Simulation summary

formula, system, method, remark, "log10(δD_s / cm³ s⁻¹) at 100 °C along [11-1], stoichiometric crystal", "log10(δD_s / cm³ s⁻¹) at 300 °C along [11-1], stoichiometric crystal", "log10(δD_s / cm³ s⁻¹) at 400 °C along [11-1], stoichiometric crystal"
Si vacancy on the Si-terminated (112) surface of C11b WSi2, surface atoms displaced to the lowest-energy structure found in the as-cut cell, RPBE + transition-state theory with r²SCAN vibrations, the same calculation in r2SCAN missed its lab check on pure metals' adatoms; may depend on the cell's size; this form of the face wouldn't be stable in equilibrium; may not be converged with the cell's size, -32.5, -24.4, -22.2